Computed values

We ran optB88-vdW on the neutral Ta_Nb defect in VTaNbC3 (space group P3m1, no. 156) (24-atom cell) and found that its electronic density of states near the Fermi level (within about 0.4 eV) is 0.406 states/eV per atom.